First-principles data

DFT (PBEsol) gives Mg3SbAs [Cmme] a bulk modulus B of 45 GPa.

PBE0@PBE gives the tetragonal NaGaSe2 (101) surface [I4/mcm, No. 140] (7.4 Å slab) a computed band-gap energy of 3.5 eV.

HSE06@PBE predicts that hexagonal MgCd2Se3 [P6_3mc, No. 186] has a computed smallest direct gap of 1.791 eV.

PET-OMAD-S (machine-learned potential) predicts that the monoclinic TaNbW2 (001) surface [C2/c, No. 15] (6.9 Å slab) has a surface energy γ of 2.9 J/m².

Measurements on bulk MgSiO3 (enstatite, Pbca) find a band gap of 8.8 eV (300 K, normal-incidence specular reflectance). DFT-LDA predicts that the HT-clinoenstatite MgSiO3 (001) surface (4.9 Å slab) has a computed band-gap energy of 3.4 eV.

DFT (PBEsol) predicts that the orthorhombic HfTi3N2 (010) surface [Amm2, No. 38] (10.4 Å slab) has a surface energy γ of 2.4 J/m².

PET-OMat-S (machine-learned potential) predicts that the orthorhombic Ta2W (100) surface [Fmmm, No. 69] (9.7 Å slab) has a surface energy γ of 3.0 J/m².

In experiments on CdSe (P63mc), the electron affinity is 4.95 eV (approximate value). RPBE predicts that the rock salt CdSe (110) surface (8.0 Å slab) has an E_vac − E_CBM of 4.8 eV.

HSE06 hybrid DFT gives the (010) surface of SnGeO4 [Cmmm] (10.0 Å film) an E_vac − E_CBM of 6.1 eV.

DFT (PBEsol) predicts that the orthorhombic MgCd3O4 (010) surface [Amm2, No. 38] (4.3 Å slab) has a computed band-gap energy of 0.0 eV.

DFT (PBEsol) gives the (11-20) surface of Ti2InC [P63/mmc] (6.2 Å film) a DOS near E_F (about ±0.2 eV) of 0.860 states/eV per atom.

DFT (PBE) gives the tetragonal Sc2YN3 (110) surface [I4/mmm, No. 139] (6.9 Å slab) an E_vac − E_CBM of 2.8 eV.

DFT-LDA gives Ni substituting for Cu in CuAl4 [I4/mmm] (1 in 5) a DOS near E_F (about ±0.4 eV) of 0.324 states/eV per atom.

r2SCAN meta-GGA predicts that a neutral Sb monovacancy in tetragonal Al2AsSb [P-4m2, No. 115] (32-atom supercell, elemental reference states) (remark: doubtful: it includes the strain energy of another functional's geometry) has a formation energy E_f of 3.3 eV.

DFT (PBEsol) predicts that Sn incorporated on the P sublattice in monoclinic VPO5 [C2/m, No. 12] (sublattice concentration 1/4) has an a-axis lattice constant of 9.589 angstrom, a b of 6.292 angstrom, a c lattice constant of 6.330 angstrom, an average distance from the dopant site to its 4 nearest neighbors of 1.960 angstrom and a ΔV_atom/V_atom of 9.892 %.

DFT (PBE) gives a neutral N monovacancy in cubic AlN [F-43m, No. 216] (54 atoms/cell) a mean radial displacement of the defect's first coordination shell (positive outward) of 0.013 angstrom and a largest displacement magnitude among host-lattice atoms of 0.013 angstrom.

r2SCAN meta-GGA predicts that monoclinic Sc3Zn2InO8 [Cm, No. 8] has a computed width of the largest electronic gap close to E_F of 2.861 eV and a computed energy gap between occupied and unoccupied states of 2.861 eV.

PBE+D3 gives neutral Cu in an interstitial position in 2H β-GaSe (32-atom cell, Ga-rich growth conditions) (remark: doubtful: it includes the strain energy of another functional's geometry) a formation energy E_f of 2.1 eV.

DFT (PBE) gives the rhombohedral TiTaC2 (11-20) surface [R-3m, No. 166] (4.6 Å slab) (remark: doubtful: it includes the strain energy of another functional's geometry) a surface energy γ of 3.7 J/m².

In experiments on CdTe (P63mc), a = 4.57, c = 7.47 Å (hexagonal). DFT (PBEsol) predicts that wurtzite CdTe [P63mc] has an a-axis lattice constant of 4.589 angstrom and a c lattice constant of 7.525 angstrom.

DFT (PBEsol) gives hexagonal ZrSiC2 [P6_3mc, No. 186] a frequency of the lowest Γ-point optical mode (negative values denote imaginary frequencies) of 40.81 cm^-1.

HSE06@PBE predicts that the PbCl2-type BaCl2 (010) surface (9.4 Å slab) has a computed band-gap energy of 6.3 eV.

SevenNet-l3i5 (machine-learned potential) predicts that the tetragonal Nb2Cr2CN (110) surface [P4mm, No. 99] (6.4 Å slab) has a surface energy γ of 2.0 J/m².

r2SCAN+D3(BJ) predicts that the tetragonal SnP (100) surface [I4mm, No. 107] (11.5 Å slab) has a DOS near E_F (about ±0.2 eV) of 0.290 states/eV per atom.

r2SCAN+D3(BJ)+SOC predicts that the (010) surface of In3Sn [Cm] (11.0 Å film) (remark: doubtful: it includes the strain energy of another functional's geometry) has a surface energy γ of 0.4 J/m².

r2SCAN meta-GGA gives orthorhombic InGa5Al2P6Sb2 [Fmm2, No. 42] an E_form of -0.4 eV atom⁻¹.

DFT-LDA gives monoclinic CaSeS [Cc, No. 9] an a-axis lattice constant of 8.826 angstrom, a b of 4.352 angstrom and a c lattice constant of 7.980 angstrom.

DFT (PBEsol) gives the (11-20) surface of CuPt-ordered Ga2PAs [R3m] (4.0 Å film) a surface energy γ of 0.7 J/m².

DFT (PBEsol) predicts that the tetragonal ZrTiO4 (100) surface [I-4m2, No. 119] (5.8 Å slab) has a surface energy γ of 0.8 J/m².

HSE06 hybrid DFT predicts that O incorporated on the C sublattice (next to 3 C and 1 Si) in rhombohedral SiC3 [R3m, No. 160] (-0.75% equibiaxial strain in (0001) ∥ cubic {111}, replacing 1 in every 21) has a computed width of the largest electronic gap close to E_F of 0.869 eV and a computed energy gap between occupied and unoccupied states of 0.406 eV.

r2SCAN meta-GGA gives a nanosheet of rhombohedral InGaSe2 [R3m, No. 160] (thickness of 2 layers) (remark: doubtful) an E_vac − E_VBM of 6.1 eV.

MS2 gives a (110)-oriented surface of chromatite (CaCrO4) (5.2 Å slab) (remark: doubtful) an E_vac − E_CBM of 4.9 eV.